Computed values

amorphous InGaZnO4 with a low mass density of 5.53 g cm⁻³, O atom (bonded to 2 In and 1 Zn at 1.96 to 2.07 Å), undefected host, quenched structure no. 7 by r2SCAN meta-GGA (remark: such values missed their lab check; a learned potential made the glass) => C_Q(¹⁷O) -3.44 MHz, electric field gradient asymmetry parameter 0.77
In-Ga-Zn oxide (amorphous, 2:1:3 metal atomic ratio), O atom (of a hydroxyl; neighbours In at 2.17 Å (which has 6 O), In at 2.28 Å (6 O), In at 2.46 Å (4 O); H at 1.051 Å; 1.05 Å from the defect) at interstitial H (charge -1; as a hydroxyl; nearest metals Zn at 2.4 Å, Zn at 2.5 Å, In at 2.6 Å, In at 2.6 Å and In at 2.7 Å) by HSE06 on r2SCAN geometries (remark: such values missed their lab check; a learned potential made the glass; metals trap two of the electrons, and in HSE06 such forms are almost never as stable as charge +1; includes a lasting rearrangement of the glass; the sign means little, as η is near 1) => C_Q(¹⁷O) 2.42 MHz, electric field gradient asymmetry parameter 0.73
amorphous gallium zinc oxide with an atomic Ga:Zn ratio of 2:1, O atom (bonded to 3 Ga; 3.14 Å from the defect) at interstitial H (charge -1; as H on metal; nearest metals Ga at 1.6 Å, Zn at 1.8 Å, Ga at 2.9 Å, Ga at 3.2 Å and Zn at 3.2 Å) by HSE06 on r2SCAN geometries (remark: such values missed their lab check; a learned potential made the glass; usually not the lowest form at this charge; includes a lasting rearrangement of the glass) => C_Q(¹⁷O) 5.28 MHz
In-Ga-Zn oxide (amorphous, 1:1:2 metal atomic ratio), O atom (bonded to 1 Ga and 3 Zn at 1.89 to 2.07 Å), undefected host, quenched structure no. 5 by LAK on r2SCAN geometries (remark: such values missed their lab check; a learned potential made the glass) => C_Q(¹⁷O) -2.72 MHz
In2O3 (amorphous), O atom (bonded to 4 In; 3.53 Å from the defect) at interstitial H (charge +1; as a hydroxyl; nearest metals In at 2.5 Å, In at 2.5 Å, In at 2.7 Å, In at 2.8 Å and In at 2.9 Å) by r2SCAN meta-GGA (remark: such values missed their lab check; a learned potential made the glass) => C_Q(¹⁷O) 1.78 MHz, electric field gradient asymmetry parameter 0.40
In-Ga-Zn oxide (amorphous, 4:2:3 metal atomic ratio), O atom (bonded to 2 In, 1 Ga and 1 Zn; to 2 In, 2 Ga and 1 Zn without the defect; 2.35 Å from the defect) at an O vacancy (charge 0; the missing O was bonded to 2 In and 1 Ga; nearest metals Ga at 1.4 Å, In at 1.8 Å, In at 2.3 Å, Zn at 2.7 Å and Zn at 3.4 Å) by r2SCAN meta-GGA (remark: such values missed their lab check; a learned potential made the glass) => C_Q(¹⁷O) 2.32 MHz, electric field gradient asymmetry parameter 0.23
In-Ga-Zn oxide (amorphous, 1:1:4 metal atomic ratio), O atom (bonded to 1 In and 3 Zn; 3.16 Å from the defect) at an O vacancy holding one H (charge +1; as H on metal; the missing O was bonded to 4 Zn; nearest metals Zn at 2.0 Å, Zn at 2.0 Å, Zn at 2.0 Å, Zn at 3.0 Å and Zn at 3.4 Å) by HSE06 on r2SCAN geometries (remark: such values missed their lab check; a learned potential made the glass) => C_Q(¹⁷O) 1.79 MHz
In-Ga-Zn oxide (amorphous, 2:2:1 metal atomic ratio), O atom (bonded to 1 In, 1 Ga and 1 Zn; 3.07 Å from the defect) at interstitial H (charge -1; as a hydroxyl; nearest metals Ga at 2.7 Å, Zn at 2.7 Å, In at 2.9 Å, In at 2.9 Å and In at 3.1 Å) by r2SCAN meta-GGA (remark: such values missed their lab check; a learned potential made the glass; metals trap two of the electrons, and in HSE06 such forms are almost never as stable as charge +1) => C_Q(¹⁷O) -4.31 MHz, electric field gradient asymmetry parameter 0.78
amorphous In-Ga-Zn oxide (In:Ga:Zn = 2:1:2), O atom (bonded to 3 In and 1 Zn at 2.04 to 2.33 Å), defect-free, quenched sample 4 by r2SCAN with semicore states (remark: such values missed their lab check; a learned potential made the glass) => C_Q(¹⁷O) 3.49 MHz
In-Ga-Zn oxide (amorphous, 3:1:2 metal atomic ratio), O atom (bonded to 1 In, 2 Ga and 1 Zn at 1.88 to 2.35 Å), undefected host, quenched structure no. 4 by HSE06 on r2SCAN geometries (remark: such values missed their lab check; a learned potential made the glass) => C_Q(¹⁷O) 2.58 MHz
In-Ga-Zn oxide (amorphous, 2:1:1 metal atomic ratio), O atom (bonded to 1 In and 2 Ga at 1.80 to 2.60 Å), undefected host, quenched structure no. 2 by r2SCAN with semicore states (remark: such values missed their lab check; a learned potential made the glass) => C_Q(¹⁷O) -5.45 MHz
amorphous indium zinc oxide with an atomic In:Zn ratio of 1:3, O atom (bonded to 1 In and 3 Zn; 3.32 Å from the defect) at an O vacancy (charge +2; the missing O was bonded to 1 In and 3 Zn; nearest metals In at 2.1 Å, Zn at 2.3 Å, Zn at 2.7 Å, Zn at 3.1 Å and Zn at 3.2 Å) by HSE06 on r2SCAN geometries (remark: such values missed their lab check; a learned potential made the glass) => C_Q(¹⁷O) 2.28 MHz